PET-OMat-S (machine-learned potential) run on orthorhombic VNbO4 (space group Pbcn), (010) surface plane, 17.2 Å film finished: surface energy = 1.1 J/m²
r2SCAN run on monoclinic Ba3Pd3Cu (space group C2/m), (001) surface plane, 14.9 Å film finished: density of states within about 0.2 eV of the Fermi level = 0.306 states/eV per atom